DFT results

| compound | system | functional | remark | result |
|---|---|---|---|---|
| OH-terminated amorphous HfO₂ (6.7 OH nm⁻²) | reaction O-H* + Hf(MeCp)2Me2 → O-Hf(MeCp)2Me* + CH4 (Hf(MeCp)2Me2 = dimethylbis(methylcyclopentadienyl)hafnium) at a full inhibitor layer of acetylacetone (enol) (bound by Hacac + OH* → C5H7O2* + H2O; 3.3 per nm²), less one molecule per cell,, A = 1.19 nm² per cell | ωB97M-V//r2SCAN+rVV10 | not checked against measurements; a surface atom is drawn up, over an unknown barrier; an unconfirmed saddle; one patch of a glass that a learned potential made | ETS relative to the separated reactants 1.24 eV; activation barrier from the adsorbed state 2.06 eV; transition-state destabilization by the inhibitor (positive if raised), inhibited minus uninhibited surface at their respective best sites 1.67 eV |
| pristine TiN(100) | reaction [C2H4S2]H* + MoO2Cl2 → [C2H4S2]MoO2Cl* + HCl at a full inhibitor layer of 1,2-ethanedithiol (bound by ethanedithiol → C2H5S2* + ½ H2; 3.4 per nm²), A = 1.78 nm² per cell | optB88-vdW//r2SCAN+rVV10 | not checked against measurements; a higher saddle may lie on the way; an unconfirmed saddle; the reference layer relaxed to a lower form | ETS relative to the separated reactants -1.09 eV; activation barrier from the adsorbed state 0.87 eV |
| bare W(110) | reaction Mo(NMe2)4 → Mo(NMe2)3* + NMe2* (Mo(NMe2)4 = tetrakis(dimethylamido)molybdenum) at a full inhibitor layer of butanethiol (bound by BuSH → C4H9S* + ½ H2; 6.1 per nm²), 1.48 nm² cell | r2SCAN+rVV10 | not checked against measurements; a surface atom is drawn up, over an unknown barrier; from a constrained structure, not a true saddle | ETS relative to the separated reactants 8.39 eV; activation barrier from the adsorbed state 8.85 eV; transition-state destabilization by the inhibitor (positive if raised), inhibited minus uninhibited surface at their respective best sites 13.20 eV |
| bare ruthenium(0001) | reaction Ru(tmm)(CO)3 → Ru(tmm)(CO)2* + CO* (Ru(tmm)(CO)3 = tricarbonyl(trimethylenemethane)ruthenium) at a full inhibitor layer of 1-octanethiol (bound by OctSH → C8H17S* + ½ H2; 5.7 per nm²), A = 1.57 nm² per cell | rev-vdW-DF2//r2SCAN+rVV10 | not checked against measurements; a higher saddle may lie on the way; an unconfirmed saddle; the inhibitors move aside, over an unknown barrier | ETS relative to the separated reactants 2.47 eV; activation barrier from the adsorbed state 2.72 eV; transition-state destabilization by the inhibitor (positive if raised), inhibited minus uninhibited surface at their respective best sites 5.80 eV |
| bare copper(111) | reaction Hf(MeCp)2Me2 → Hf(MeCp)2Me* + Me* (Hf(MeCp)2Me2 = dimethylbis(methylcyclopentadienyl)hafnium) at a full inhibitor layer of butanethiol (bound by BuSH → C4H9S* + ½ H2; 6.1 per nm²), less one molecule per cell,, A = 1.48 nm² per cell | rev-vdW-DF2//r2SCAN+rVV10 | not checked against measurements; a higher saddle may lie on the way; a surface atom is drawn up, over an unknown barrier; from a constrained structure, not a true saddle; its electronic state is in doubt; the inhibitors move aside, over an unknown barrier | ETS relative to the separated reactants 2.72 eV; activation barrier from the adsorbed state 3.27 eV; transition-state destabilization by the inhibitor (positive if raised), inhibited minus uninhibited surface at their respective best sites 2.74 eV |
| OH-terminated amorphous SiO₂ (4.1 OH nm⁻²) | reaction [C6H5O]* + MoO2Cl2 → Cl* + [C6H5O]MoO2Cl at a full inhibitor layer of phenol (bound by phenol + OH* → C6H5O* + H2O; 4.1 per nm²), A = 1.45 nm² per cell | optB88-vdW//r2SCAN+rVV10 | not checked against measurements; one patch of a glass that a learned potential made; the slab has a lower form | ETS relative to the separated reactants 1.53 eV; activation barrier from the adsorbed state 2.15 eV; reaction energy from the separated reactants to the adsorbed products 0.41 eV; reaction energy to the fully separated products, referenced to the separated reactants 1.32 eV |